Calculated properties

formula, system, method, remark, result
the Σ9 (771)/(-5-57)[1-10] asymmetric tilt grain boundary in rock-salt MgO, -, DFT-r2SCAN, "from thin grains and few k-points, so it can be tenths of an eV off; the two grains' band edges are offset, which narrows the gap", highest occupied eigenvalue relative to the bulk VBM 1.03 eV; lowest unoccupied level minus the bulk CBM -1.16 eV
"aqueous cleavage of the In-O bond of In(OH)2(H2O)-OGa(OH)2(H2O) (a cluster model of an oxide of In, Ga, Zn or Sn, such as IGZO or ITO) by HF with H3O⁺", "3 further explicit waters, etchant at 1 mol/L, its parts already together, a path on which the metal first binds the new group", ωB97M-V/SMD//B3LYP-D4, "this method missed its lab check; the metal has fewer neighbors than in many solids, so may react far more easily than its film; the metal may hold too few waters; ωB97M-V's barriers on metals are below measured ones; forms with a further bridge, which can be much lower, were left out", gas-phase electronic term ΔE‡_gas of the Gibbs energy of activation at 25 °C 40.7 kJ/mol; implicit-solvent correction to the activation free energy at 25 °C 6.4 kJ/mol; ZPE contribution to ΔG‡ at 25 °C -2.5 kJ/mol; thermal enthalpy term ΔH‡_therm of the Gibbs energy of activation at 25 °C -0.8 kJ/mol; −TΔS‡ at 25 °C 1.6 kJ/mol